Q: What does MACE-MPA-0 (machine-learned potential) give for Ag<sub>4</sub>ZnCdSi<sub>2</sub>S<sub>4</sub>Se<sub>4</sub> (space group P1)?
A: The V/N is 24.0 A^3/atom.

Q: What does DFT (r2SCAN) give for a neutral missing Si atom in Zn<sub>2</sub>GeSi<sub>2</sub>O<sub>8</sub> (space group P-1) (26-atom cell)?
A: The net μ<sub>spin</sub> per cell is 4 μB.